SrAg2InGa (space group Imm2), (010) surface, 6.7 Å film by GGA-PBEsol → electron work function 3.78 eV